DFT results

compound & symmetry & system & experiment & functional & remark & formation enthalpy [eV/atom] \\
\hline
orthorhombic Nb$_5$V$_5$Pd$_2$ & Pmmm & m/n superlattice, m = 1, n = 1 & - & DFT-PBEsol & - & -0.02 \\
WMoAs2Br2 & P3m1 & - & - & r2SCAN+D3(BJ) & - & -0.21 \\
SnGeSe4 & I-4 & 3 + 3 superlattice & - & MACE-MPA-0+D3(BJ) (machine-learned potential) & - & -0.30 \\
orthorhombic AgCu$_2$ & Cmcm & - & - & DFT-r2SCAN & - & 0.10 \\
C11b Cr$_2$Al & I4/mmm & - & formation enthalpy = -32.7 kJ/mol (C11) & rSCAN & doubtful: it includes the strain energy of another functional's geometry & 0.02 \\
trigonal Y$_2$Pt$_2$NiPdIn$_2$ & P3m1 & m/n superlattice, m = 2, n = 2 & - & vdW-DF-C09 & doubtful: it includes the strain energy of another functional's geometry & -0.79 \\
monoclinic W$_4$BC & P2/c & m/n superlattice, m = 1, n = 1 & - & DFT-PBEsol & - & -0.11 \\
Y2Si3Ge3 & Amm2 & 1 + 1 superlattice & - & MS2 & doubtful: it includes the strain energy of another functional's geometry & -0.38 \\